Calculations on low-density amorphous InGaZnO4 (mass density 5.24 g/cm³) containing an O_i defect with DFT-HSE06 (remark: a learned potential made the glass; not checked against measurements, and a related check on crystals missed) yield a standard deviation over sites of the transition level (0/-2) of 0.19 eV and a standard deviation over sites of the transition level above valence band (0/-2) of 0.21 eV.